Calculations on Ac2 O6 Pu1 (Pnnm, no. 58) with r2SCAN+U yield a mean Bader basin volume (Ac) of 24.5 Å³, a mean Bader basin volume (Pu) of 14.0 Å³ and a mean Bader basin volume (O) of 18.0 Å³.